DFT results

According to transition-state theory with Eckart tunneling on PBE0-D3(BJ)//ωB97X-D3(BJ), the gas-phase oxidative addition Rh(C2H4)2(acac) + NH3 → RhH(C2H4)2(acac)(NH2) (acac: acetylacetonate) (remark: the same calculation in ωB97M-V missed its lab check on rates; may be far slower at low pressure) has a log10 k at 100 °C (high-pressure limit, k in cm³ molecule⁻¹ s⁻¹) of -35.2, a log10 k at 200 °C (high-pressure limit, k in cm³ molecule⁻¹ s⁻¹) of -30.5, a log10 k at 300 °C (high-pressure limit, k in cm³ molecule⁻¹ s⁻¹) of -27.4 and a log10 k at 400 °C (high-pressure limit, k in cm³ molecule⁻¹ s⁻¹) of -25.1.